Crystal	Symmetry	System	Functional	Remark	Result	experiment
HfO2	Pca21	La on Hf's site next to La on Hf's site	PBE0	-	trap level Et − Ev (0/-2) 1.40 eV	-
Mg2ZnN2	I4/mmm	substitutional C on the N site	r2SCAN with HSE06 band edges	-	zero-phonon line energy E_ZPL for capture of a hole by the defect with charge -1 1.12 eV; Franck-Condon shift dFC for capture of a hole by a center of charge -1 0.33 eV; mean phonon energy ħω for hole capture at q = -1 45 meV; lower bound on the HR factor for hole capture at charge -1 7.4; classical nonradiative hole-trapping barrier (defect charge -1 before capture) 0.46 eV; photoluminescence peak energy for radiative recombination of a valence-band hole with the defect in charge state -1 0.78 eV	-
hexagonal close-packed aluminium(0001) surface	-	terminated by Al over Al	DFT (r2SCAN)	-	vacuum work function 4.0 eV	Al (fcc, Fm-3m): work function 4.19 eV
zinc-blende AlAs	F-43m	Si on Al's site next to a vacancy of As	hybrid DFT (HSE06)	Si_Al–v_As can rearrange into a lower defect; shallow levels aren't counted	max. stable charge state 2 e; lowest charge at which the defect is stable -1 e	-
NaCdAs	Pnma	substitutional Ho on the Na site, at the defect's most favorable μ limit	r2SCAN with HSE06 band edges	further charges may be stable	ΔHf (EF = E_VBM + Eg/2) 0.61 eV	-
h-boron nitride	-	C–B defect pair (C_N–B_N)	DFT (r2SCAN)	-	Eb (B_N[0] + C_N[0] -> (B_N-C_N)[0], positive = bound) 0.88 eV; Eb (B_N[0] + C_N[-1] -> (B_N-C_N)[-1], positive = bound) 0.23 eV; Eb (B_N[-1] + C_N[-1] -> (B_N-C_N)[-2], positive = bound) -1.11 eV	-
YSc3O6	Ia-3	Cl on O's site, in the growth that favours it most	r2SCAN with HSE06 band edges	further charges may be stable	formation energy (charge +1, Fermi level at VBM) -2.19 eV	-
NdBi2O4Br	P4/mmm	vacancy on the Nd sublattice, at the defect's most favorable μ limit	r2SCAN with HSE06 band edges	further charges may be stable	formation energy (charge +3, Fermi level at VBM) 4.61 eV; formation energy (charge +2, Fermi level at VBM) 4.32 eV; formation energy (charge +1, Fermi level at VBM) 5.26 eV; formation energy (charge 0, Fermi level at VBM) 6.22 eV; formation energy (charge -1, Fermi level at VBM) 7.29 eV; formation energy (charge -2, Fermi level at VBM) 7.50 eV	-
Janus SnSeS	P3m1	substitutional Sb on the Sn site, at the defect's most favorable μ limit	r2SCAN+rVV10 with HSE06 band edges	-	ΔHf (EF = E_VBM + Eg/2) 0.34 eV	-
tellurium(IV) oxide	C2/c	O self-interstitial, at the defect's most favorable μ limit	r2SCAN+rVV10 with HSE06 band edges	further charges may be stable	formation energy (charge 0, Fermi level at VBM) 1.68 eV; formation energy (charge -2, Fermi level at VBM) 5.68 eV	-
VxRh1−xO2 (x = 0.75)	Pmma	statistically disordered mixed crystal	r2SCAN+U	The cell didn't keep the structure that is given, since the atoms of one kind of site moved 0.17 Å together, so its values are those of a distorted form	⟨V–O⟩ bond length 1.93 angstrom; ⟨Rh–O⟩ bond length 1.98 angstrom	-
AgCuAl2Te4	I-4	substitutional Si on the Al site, 2b (0, 0, 0.5)	r2SCAN+rVV10 with HSE06 band edges	further charges may be stable	zero-phonon line energy E_ZPL for capture of a hole by the defect with charge -1 1.32 eV; Franck-Condon shift dFC for capture of a hole by a center of charge -1 0.71 eV; photoluminescence peak energy for radiative recombination of a valence-band hole with the defect in charge state -1 0.61 eV; PL FWHM (300 K, hole capture, initial charge -1) 0.45 eV	-